{"compound": "Na₂Ag₂GaAl₃O₈ (01-1) surface", "space_group": "P1, No. 1", "method": "r²SCAN", "remark": "may be polar", "surface energy per unit area [J/m²]": 1.3}